With r²SCAN+rVV10, we obtain for a neutral missing magnesium atom (v(Mg)) (next to 6 Mg, 2 Y and 4 Zn) in monoclinic intermetallic Mg₇YZn₅ in Cm (supercell size: 26 atoms, reference: pure elements) a formation enthalpy of 0.87 eV. Calculations on a neutral selenium-on-lead antisite defect (Se(Pb)) (site 2 of 2) in monoclinic Pb₆SSe₃Te₂ in C2/m (supercell size: 36 atoms, reference: pure elements) with optB86b-vdW (remark: doubtful: it includes the strain energy of another functional's geometry) yield a formation enthalpy of 1.89 eV. With PET-OMat-S (machine-learned potential), we obtain for a neutral zinc-on-silicon antisite defect (Zn(Si)) in tetragonal nickel zinc silicide Ni₉ZnSi₂ in P4/mmm (supercell size: 48 atoms, reference: pure elements) a formation enthalpy of 1.39 eV. With SevenNet-0 (machine-learned potential), we obtain for a neutral Zn vacancy (site 2 of 5) in CdZn5SSe5 in Cm (36-atom cell, from the pure elements) a formation enthalpy of 2.35 eV. Calculations on the neutral vacancy (v(P)) (site 3 of 4) in orthorhombic P in Amm2 (supercell size: 24 atoms, reference: pure elements) with HSE06+D3(BJ) (remark: doubtful: it includes the strain energy of another functional's geometry) yield a formation enthalpy of 2.19 eV. Calculations on a neutral Ga-on-Zn antisite in ZnGaNO in Pmc21 (32-atom cell, from the pure elements) with PBEsol yield a formation enthalpy of 0.31 eV. With MS-B86bl, we obtain for a neutral tellurium-on-zinc antisite defect (Te(Zn)) in trigonal beryllium zinc telluride BeZnTe₂ in P3m1 (supercell size: 36 atoms, reference: pure elements) (remark: doubtful: it includes the strain energy of another functional's geometry) a formation enthalpy of 2.99 eV. Calculations on a neutral yttrium-on-tin antisite defect (Y(Sn)) in monoclinic Y₄SnPTe₂ in P2/m (supercell size: 32 atoms, reference: pure elements) with r2SCAN yield a formation enthalpy of 4.69 eV.